At the PBEsol ΔSCF on r²SCAN+rVV10 geometries level, an O atom (in a molecule with no bond to the surface; bonded to C and Si; accepting an H bond from O; one of 4 alike) of intact adsorbed Si(OEt)4 on α-cristobalite SiO2(101) with 4.9 single silanols per nm² (coverage 0.61 per nm²) (remark: its lab check passed, but had no case like this) shows an E_B(O 1s) (adsorbate-free surface E_vac = 0, calibrated to one experimental line) of 538.38 eV and an O 1s binding energy shift relative to the substrate peak of 0.44 eV.
According to PBEsol ΔSCF on r²SCAN+rVV10 geometries, a surface O atom (bonded to 2 Al, and to Si of the adsorbate; accepting an H bond from O; level with the adsorbate-free surface's top heavy atom) beside the adsorbed product of the step O-H* + Si2Cl6 → O-Si(SiCl3)Cl2* + HCl (SiCl3 = trichlorosilyl) on hydroxyl-covered (0001) face of alpha-Al2O3 bearing 15.3 bridged OH groups per square nanometre (coverage 0.73 per nm²) (remark: its lab check passed, but had no case like this; the product may have lower forms) has an E_B(O 1s) (adsorbate-free surface E_vac = 0, calibrated to one experimental line) of 534.60 eV and an O 1s binding energy shift relative to the substrate peak of 0.26 eV.
According to HSE06 ΔSCF on r²SCAN+rVV10 geometries, a surface O atom (bonded to Hf, and to C of the adsorbate; accepting an H bond from O; level with the adsorbate-free surface's top heavy atom) beside reacted CH2 (turned into CH3 (with H from the slab, on O)) on hydroxylated monoclinic HfO2(-111), with 2.3 terminal OH and 2.3 bridging OH per nm² (coverage 0.76 per nm²) (remark: its lab check passed, but had no case like this; other products may be lower) has an E_B(O 1s) (adsorbate-free surface E_vac = 0, calibrated to one experimental line) of 535.81 eV and an O 1s binding energy shift relative to the substrate peak of 0.61 eV.